{"compound": "(100)-oriented B3N2As surface", "space_group": "Imm2", "system": "t_film = 4.3 Å", "method": "DFT-LDA", "surface energy per unit area [J/m^2]": 1.40}
{"compound": "ordered Mg0.75Zn0.25F2", "space_group": "Pmmm", "system": "neutral Mg vacancy defect (VMg) (site 3 of 3), calculated in a cell of 36 atoms", "method": "GGA-PBE", "remark": "doubtful", "net spin magnetisation per cell [Bohr magnetons]": 2}